Calculated properties

hafnium cobalt boride HfCo2B2 (I4/mmm, #139) by MACE-MPA-0 (machine-learned potential) => elastic stiffness constant C44 179.9 GPa, νH 0.243, vL (polycrystal) 6.634 km s⁻¹, S-wave velocity of the polycrystalline material 3.865 km s⁻¹, θD from elastic constants 592.2 K
Sc3GeO (Pm-3m, #221) by vdW-DF3-opt2 => bulk modulus B 114 GPa
TiNi5 intermetallic (Cmmm, #65), -2% uniaxial strain along [001] by MACE-MPA-0 (machine-learned potential) => lowest q = 0 optical phonon frequency ν_opt (minus sign if imaginary) 144.9 1/cm
La2Pb2SO3Cl2 (Pm, #6) by DFT-PBEsol (remark: doubtful: the cell and its end members may not have kept one structure) => enthalpy of mixing ΔH_mix from the P21/m end members LaPbO2Cl and LaPbS2Cl 79.96 meV/atom
rubidium copper hafnium sulfide Rb2Cu2HfS4 (C222, #21), +3% uniaxial strain along [001] by DFT-r2SCAN => calculated minimum direct band gap 2.621 eV
B7N5As2 (I-4m2, #119), on the lattice of B7N5P2 by DFT-HSE06 => calculated band gap 0.83 eV
AlB2N3 (I-4m2, #119), at 4.5 GPa by DFT-PBEsol => cell volume per atom 7.2 Å^3/atom
Sc2TeSe3 (P1, #1), -4.5% biaxial strain in the (010) plane by DFT-r2SCAN => calculated band gap 0.36 eV
CaMgPd6 (P4/mmm) by DFT-HSE06 => calculated band gap 0.00 eV
Ti2InAl3 (Cmmm) by DFT-HSE06 => calculated band gap 0.00 eV
magnesium orthostannate (P-3m1, #164) by DFT-HSE06 => calculated band gap 3.72 eV
indium gallium aluminum arsenide InGa2Al2As5 (I-4m2, #119), -3% uniaxial strain along [110] by revTPSS => calculated minimum direct band gap 0.738 eV
In5As2P3 (R3m) by PET-MAD-S 1.6 (machine-learned potential) => cell volume per atom 26.8 Å^3/atom
potassium gold sulfide KAuS3 (C2/c, #15) by rSCAN (remark: doubtful: it includes the strain energy of another functional's geometry) => E_f -0.52 eV per atom
BiAsS (C2/m), at 1 GPa by r²SCAN+D3(BJ) => cell volume per atom 24.8 Å^3/atom
AgAuCu2Sn8 intermetallic (I4/mmm, #139) by DFT-r2SCAN => cell volume per atom 23.8 Å^3/atom
yttrium nickel arsenide YNiAs (P63mc, #186), on the lattice of YPdAs by mBEEF => D(E) averaged from about 0.2 eV below to about 0.2 eV above EF 0.317 states/eV per atom
Cr4Zn intermetallic (I4/m, #87) by DFT-HSE06 => calculated band gap 0.00 eV
Pt2Ni2CuRu3 intermetallic (Fmmm, #69), -2% biaxial strain in the (001) plane by DFT (LDA) => D(E) averaged from about 0.2 eV below to about 0.2 eV above EF 1.442 states/eV per atom
barium calcium silicide BaCa3Si8 (R32, #155) by HISS => bulk modulus B 68 GPa
tantalum tungsten boride Ta2WB6 (R-3m, #166) by rSCAN => cell volume per atom 9.0 Å^3/atom
In3GaP2Sb2 (Cm, #8) by B3PW91 => calculated band gap 0.64 eV
Ba3Y intermetallic (Pmm2, #25) by DFT-PBEsol => D_calc 4.452 g/cm³, average distance from each atom to its closest neighbor 3.950 Å, lattice parameter a 3.980 Å, b-axis length 6.552 Å, c 7.165 Å, average distance from the Y site to its 12 nearest neighbors 4.029 Å
VCu intermetallic (Pm-3m, #221) by SCAN => E_f 0.24 eV per atom